Ba2MgPt4Sb3 (space group P-4m2) by r²SCAN => formation energy -0.92 eV per atom
CaLaRh4Ge4 (space group P4/mmm) by r²SCAN => formation energy -0.91 eV per atom
SrAlH4I (space group C2/m) by r²SCAN => formation energy -0.61 eV per atom
Hg2In2PaI6 (space group C2/m) by r²SCAN+rVV10 => formation energy -0.62 eV per atom
Cs3Ag2PdBr9 (space group P-3m1) by r²SCAN+rVV10 => formation energy -1.13 eV per atom
AgMgInSe3 (space group Cm) by r²SCAN+rVV10 => formation energy -0.80 eV per atom
NaAgCa2Br6 (space group R3) by r²SCAN+rVV10 => formation energy -1.81 eV per atom
CaLaGa2 (space group Fm-3m) by r²SCAN => formation energy -0.56 eV per atom
Hf2V3Ge4 (space group P2_1/c) by r²SCAN => formation energy -0.61 eV per atom
Sr5Mn4O10(CO3) (space group Pm) by r²SCAN+U => formation energy -2.59 eV per atom
Ba3Zr2Se7 (space group I4/mmm) by r²SCAN+rVV10 => formation energy -1.99 eV per atom
Bi2ZnSe4 (space group C2/m) by r²SCAN+rVV10 => formation energy -0.49 eV per atom